Simulation summary

Task: estimate the RPBE on rescaled r2SCAN geometries result for brittle cleavage on a (10-10) plane containing an interstitial carbon layer in TaN (#187) (WC-type structure, 2.95 C per nm² or 1 per 4 primitive cells of the plane, neutral cell, cut between atomic planes 1.70 Å apart, with N outermost on one side and Ta on the other) (remark: not checked against measurements; may be of another magnetic state; the clean faces are a reconstruction, which may need heat to form).
Answer: change in relaxed work of separation per C atom (bulk-to-surface segregation energy, negative if embrittling) -2.28 eV, relative change in relaxed work of separation with respect to the pure crystal -36.3 % and Griffith work of fracture after relaxation (both fracture surfaces together) 1.856 J m-2